alpha-quartz silicon dioxide (space group P3221, #154), interstitial carbon, charge 0, atom: C with 1 O at 1.24 Å and 2 Si at 1.87 Å, part of the defect by r²SCAN => ground-state Bader charge of C -0.33 e